Calculated properties

Crystal	Symmetry	Case	Method	Remark	Result
NbTiO₄	Pmma, #51	-	r²SCAN	-	a-axis length 3.894 Å; unit-cell parameter b 6.154 Å; c 9.093 Å
Al	-	(10-10) film, about 7 Å thick, with Ag for the outermost Al	RPBE	doubtful	average DOS within approximately ±0.2 eV of the Fermi level 0.406 states/eV per atom